Simulation summary

[DFT (LDA)] Mg2YAsO6 (R3) (remark: doubtful): direction-averaged hole mass mh (harmonic mean) = 3.624 m₀
[EV93] C16H8N2 (P-1), P = 2 GPa: direction-averaged hole mass mh (harmonic mean) = 2.547 m₀
[DFT-r2SCAN] ZnAl4As4S (R3m), -1.2% isotropic strain within the (0001) plane: direction-averaged hole mass mh (harmonic mean) = 0.343 m₀, strain energy = 3.426 meV atom⁻¹, half-trace of the in-plane stress tensor (compression negative) = -2.087 GPa
[rev-vdW-DF2] ordered In0.375Ga0.625Se0.625S0.375 (P3m1): direction-averaged hole mass mh (harmonic mean) = 0.218 m₀
[DFT-r2SCAN] Al2SiO5 (Pnnm), +1.8% shear strain between [100] and [001]: direction-averaged hole mass mh (harmonic mean) = 3.212 m₀, strain energy = 0.918 meV atom⁻¹, σ_shear = 1.522 GPa
[DFT-PBEsol] GeSc2Te4 (I-4): direction-averaged hole mass mh (harmonic mean) = 0.698 m₀
[DFT (LDA)] B6NP5 (Pmm2), -3% isotropic strain within the (001) plane: direction-averaged hole mass mh (harmonic mean) = 0.345 m₀
[DFT-r2SCAN] SbAuF6 (Fm-3m) (remark: doubtful): direction-averaged hole mass mh (harmonic mean) = 2.361 m₀
[TASK] AuGaS2 (P4_2/m) (remark: doubtful): direction-averaged hole mass mh (harmonic mean) = 1.460 m₀
[DFT-r2SCAN] ordered Ga0.6Al0.4As (I-4m2), uniaxial [100] strain of +3%, laterally clamped: direction-averaged hole mass mh (harmonic mean) = 0.195 m₀, strain energy = 8.610 meV atom⁻¹, tension-positive uniaxial stress = 4.010 GPa
[DFT-r2SCAN] Au3AsSe3 (R3c): direction-averaged hole mass mh (harmonic mean) = 1.086 m₀
[r2SCAN+D3(BJ)-ATM] C2N4O4Se3 (C2/c), in the unit cell of C2N4O4S3: direction-averaged hole mass mh (harmonic mean) = 2.872 m₀